With r2SCAN-L, we obtain for a (010) film of Ag2PdF4 (about 9 Å thick (on the ordered crystal's own axes), with H for the outermost F) a calculated E_gap of 0.91 eV.

With HSE06, we obtain for FNdS (No. 129) a calculated E_gap of 2.09 eV. When it is measured, the optical gap is 2.6 eV (tetragonal, PbFCl type, diffuse reflectance).

With HSE06, we obtain for the (001) surface of Ca2MoN3 (P-1) (11.8 Å film) a calculated E_gap of 2.26 eV.

With HSE06, we obtain for BiIn2Sr (No. 59) a calculated E_gap of 0.00 eV.

With HSE06, we obtain for In2Al6AsPSb6 (Cm) a calculated E_gap of 0.80 eV.

Calculations on Br3Pu (No. 63) with r2SCAN+D3(BJ) yield a calculated E_gap of 0.34 eV.

Calculations on a (110)-oriented AgAuGaSc surface (No. 216) (6.9 Å thick film) with HSE06 yield a calculated E_gap of 0.00 eV.

With r²SCAN, we obtain for a (010)-oriented Sb2Se3 surface (No. 11) (6.0 Å thick film) a calculated E_gap of 1.22 eV. Experimentally, bulk Sb2Se3 (orthorhombic, Pnma) has a band gap of 1.2 eV.

With HSEsol, we obtain for a 2D form of C2CaF6O6S2 (No. 148) (1 monolayer) a calculated E_gap of 8.53 eV.

With HSE06, we obtain for a (010)-oriented Pb3Se2SnTe2 surface (No. 8) (4.4 Å thick film) a calculated E_gap of 1.71 eV.

Calculations on the (010) surface of TiTaW2 (Imm2) (9.0 Å film) with LDA yield a calculated E_gap of 0.00 eV.

With HSE06, we obtain for a (111) slab of TeTi3 (ca. 7 Å thick, outermost titanium exchanged for tin) a calculated E_gap of 0.00 eV.

Calculations on a (001)-oriented HfIn6Ti5 surface (No. 71) (19.0 Å thick film) with optB88-vdW yield a calculated E_gap of 0.00 eV.

Calculations on the (100) surface of La2Sc2BiSb (I4mm) (4.5 Å film) with r²SCAN yield a calculated E_gap of 0.00 eV.

Calculations on a (110) slab of FeTaZr2 (ca. 9 Å thick, outermost iron exchanged for manganese) with HSEsol yield a calculated E_gap of 0.00 eV.

Calculations on Li2SrO2 (P-3m1) with r²SCAN yield a calculated E_gap of 4.86 eV.